r²SCAN gives Hf3Zr3CuSb2 (space group P-62m) a N(EF) of 0.83 per eV per atom. r²SCAN gives Sc2Pt9Sb (space group P4/mmm) a N(EF) of 0.50 per eV per atom. r²SCAN predicts that NbW4Mo5 (space group P4/mmm) has a N(EF) of 0.51 per eV per atom. r²SCAN gives CaGaAl (space group P63mc) a N(EF) of 0.11 per eV per atom. r²SCAN predicts that Zr3NbFe4 (space group P4/mmm) has a N(EF) of 0.55 per eV per atom. r²SCAN gives SrMg4Si2 (space group P42/mnm) a N(EF) of 0.33 per eV per atom. r²SCAN gives PtAuGa2 (space group C2/m) a N(EF) of 0.34 per eV per atom. r²SCAN predicts that Mn2FeAl (space group P4mm) has a N(EF) of 0.47 per eV per atom. r²SCAN+rVV10 predicts that MnHfTe4 (space group P2/m) has a N(EF) of 0.44 per eV per atom. r²SCAN predicts that MgV4AlC2 (space group P-6m2) has a N(EF) of 0.60 per eV per atom. r²SCAN+rVV10 predicts that NaUZrSe4 (space group Imma) has a N(EF) of 0.25 per eV per atom. r²SCAN predicts that CaRhGa6 (space group P4/mmm) has a N(EF) of 0.29 per eV per atom. r²SCAN gives YHfCo4 (space group F-43m) a N(EF) of 0.81 per eV per atom. r²SCAN predicts that Sc4AuGa3 (space group P4/mmm) has a N(EF) of 0.53 per eV per atom. r²SCAN predicts that Ti4Zn3In (space group P4/mmm) has a N(EF) of 0.35 per eV per atom. r²SCAN predicts that MnPdCu14 (space group Amm2) has a N(EF) of 0.28 per eV per atom. r²SCAN predicts that YScNiZn (space group F-43m) has a N(EF) of 0.59 per eV per atom. r²SCAN predicts that ZrCu4Zn5 (space group P4/mmm) has a N(EF) of 0.37 per eV per atom. r²SCAN gives SrTaNbIr2 (space group I-4m2) a N(EF) of 0.55 per eV per atom. r²SCAN predicts that Mn2Co4GaSi (space group R-3m) has a N(EF) of 0.40 per eV per atom. r²SCAN predicts that PtAlSn (space group F-43m) has a N(EF) of 0.33 per eV per atom. r²SCAN gives Hf2PdPt (space group Amm2) a N(EF) of 0.48 per eV per atom. r²SCAN predicts that La2RuIrP2O2 (space group P-4m2) has a N(EF) of 0.15 per eV per atom. r²SCAN gives VCu5Au6 (space group Immm) a N(EF) of 0.34 per eV per atom. r²SCAN predicts that Y2AuSn2 (space group C2/m) has a N(EF) of 0.63 per eV per atom. r²SCAN predicts that ZrTa5Nb4 (space group P4/mmm) has a N(EF) of 1.29 per eV per atom. r²SCAN predicts that MgFeRh2 (space group Fm-3m) has a N(EF) of 0.44 per eV per atom. r²SCAN gives LaPd2ZnAl (space group I-4m2) a N(EF) of 0.51 per eV per atom. r²SCAN+U predicts that Ruddlesden-Popper Sr3Fe2O7 has a N(EF) of 0.092 per eV per atom. r²SCAN gives La2Co2SnGeC (space group Cm) a N(EF) of 0.56 per eV per atom. r²SCAN+rVV10 predicts that Sr8As2P3 (space group Cmmm) has a N(EF) of 0.19 per eV per atom. r²SCAN gives HfZr3Cu2 (space group P4mm) a N(EF) of 0.48 per eV per atom.